Simulation summary

3C-SiC (F-43m), Mg dopant on a Si site, 3C polytype, charge +1, spin 3/2, about Td symmetry, nucleus: Si with 4 C at 1.88 Å, 4.61 Å from the atom with the most spin, mean of 12 alike by DD-PBE0 on HSE06 geometries => ∫(ρ↑ − ρ↓) dV over the atom's Voronoi cell 0.005 electrons
monoclinic HfO2, H-Sr pair (H_i–Sr_Hf), charge 0, spin 1/2, about C1 symmetry, nucleus: Hf with 7 O at 2.03 to 2.28 Å, 3.91 Å from the atom with the most spin by DD-PBE0 on HSE06 geometries (remark: this charge is never the stable one) => ∫(ρ↑ − ρ↓) dV over the atom's Voronoi cell 0.007 electrons
Si, Sn-Se pair (Sn_Si–Se_Si), charge +1, spin 1/2, about C3v symmetry, nucleus: Sn with 3 Si at 2.52 Å and 1 Se at 2.71 Å, part of the defect, 4.15 Å from the atom with the most spin by HSE (remark: probably depends on the cell's size) => ∫(ρ↑ − ρ↓) dV over the atom's Voronoi cell 0.059 electrons, net s-electron spin within the atom's projector augmented-wave sphere 0.001 electrons, atomic p spin population ρ_p (PAW sphere) 0.029 electrons